Simulation summary

When the (100) surface of Ca5Sn2As6 [Pbam] is calculated with r2SCAN+rVV10 (remark: may be polar), the surface energy is 0.77 J/m2.